crystal & symmetry & method & largest Sb–ligand distance in the first coordination shell [Å] \\
\hline
ordered Ga$_{0.5}$Al$_{0.5}$P$_{0.5}$Sb$_{0.5}$ & Pmm2 & DFT-PBEsol & 2.611 \\